compound & symmetry & functional & remark & net magnetic moment [μB/atom] \\
\hline
LiCaAs & Pnma & r²SCAN+rVV10 & - & 0.00 \\
CdIn₄C₄H₁₀F₁₂ & R3m, #160 & r2SCAN meta-GGA & - & 0.00 \\
Ti₄CaK₄Te₉ & P3m1, #156 & r2SCAN meta-GGA & - & 0.12 \\
Cu5AlO3S & P1 & r²SCAN+rVV10 & - & 0.00 \\
Al₁₂O₁₇ & Cmcm, #63 & HSE06 hybrid DFT & - & 0.00 \\
SnNiLa₂O₆ & P2₁/c, #14 & HSE06 hybrid DFT & - & 0.00 \\
GaMn₄Ge & P-6m2, #187 & r2SCAN meta-GGA & - & 0.00 \\
Fe₃ErN₄ & Pmn2₁, #31 & r2SCAN meta-GGA & 4f moments left out & 0.00 \\